At the r2SCAN+rVV10 level, Mg6GaGe2 (space group Immm, no. 71) (wavelength: 1240, thickness: 10) shows a redness a* of -1, a yellowness b* of -15, a chroma C* of 15, a share of sunlight that a flat surface absorbs of 56 %, a transmittance of daylight through a film 10 nm thick of 34 % and a width of the hyperbolic range of photon energy of 0.00 eV. According to DFT (r2SCAN), K2SnSb (space group Pbcm) (wavelength: 633, thickness: 10) has a redness a* of -2, a yellowness b* of -1, a chroma C* of 2, a share of sunlight that a flat surface absorbs of 63 %, a transmittance of daylight through a film 10 nm thick of 38 % and a width of the hyperbolic range of photon energy of 0.66 eV.